Simulation summary

crystal	case	method	remark	result
hydroxylated monoclinic HfO2(001), with 7.6 bridging OH per nm², then modified (added HCl: 5.7 per nm²)	recoil ejection of H2O from the surface, H₂O recoiling as a unit along the outward normal, bound to the surface by 1 O–Hf bond, its O initially 1.14 Å below the uppermost atom, 1.06 nm² supercell at 0 K	r2SCAN molecular dynamics	not checked against measurements	estimated final outward KE of escaped H₂O following a recoil of 2.02 eV 0.10 eV; estimated final outward KE of escaped H₂O following a recoil of 3.114 eV 1.18 eV
rearranged form of amorphous Al2O3 with OH	recoil ejection of H2O from the surface, kick along the outward normal to the group H2O as a whole, which has 1 O-Al bond to the surface and whose O lies 1.98 Å below the highest atom, 1.11 nm² cell at 0 K	r2SCAN molecular dynamics	not checked against measurements; a learned potential made the glass	estimated final outward KE of escaped H₂O following a recoil of 2.029 eV 0.06 eV; estimated final outward KE of escaped H₂O following a recoil of 2.141 eV 0.14 eV; estimated final outward KE of escaped H₂O following a recoil of 2.407 eV 0.37 eV; estimated final outward KE of escaped H₂O following a recoil of 2.897 eV 0.76 eV